With r²SCAN, we obtain for Ag5 Bi1 Sc6 (No. 71) an energy of formation of -0.32 eV per atom.